1. InGaP₂ in P3m1, #156: DFT (PBEsol) ρ_calc 4.511 g/cm3, average nearest-neighbour interatomic distance 2.405 Å, cell length a 3.986 Å, unit-cell edge length c 6.594 Å, mean bond length between the P site and its 4 nearest neighbours 2.453 Å
2. AgAsO₃ in C2/c, #15: DFT (PBE) ρ_calc 4.834 g/cm3, average nearest-neighbour interatomic distance 1.809 Å, cell length a 11.46 Å, b lattice parameter 11.08 Å, unit-cell edge length c 5.203 Å, interaxial angle β in the conventional cell 106.4 °
3. GaVAs₂I₂ in Cm, #8: PBE+D3(BJ) ρ_calc 5.679 g/cm3, average nearest-neighbour interatomic distance 2.569 Å, cell length a 14.89 Å, b lattice parameter 3.696 Å, unit-cell edge length c 5.876 Å, interaxial angle β in the conventional cell 108.5 °
4. Mo₂S₃Se in P3m1, #156: rev-vdW-DF2 ρ_calc 5.581 g/cm3, average nearest-neighbour interatomic distance 2.447 Å, cell length a 3.209 Å, unit-cell edge length c 12.24 Å, mean bond length between the Mo site and its 6 nearest neighbours 2.460 Å